{"formula": "pentatitanium trisilicide (Ti₅Si₃)", "sg": "No. 193", "case": "Liᵢ migration", "xc": "DFT (r2SCAN)", "m_Li at the TS [Bohr magnetons]": 0.0, "relaxation volume at the saddle point [Å^3]": 10.8, "shortest Li-Ti interatomic distance at the saddle point [Å]": 2.19}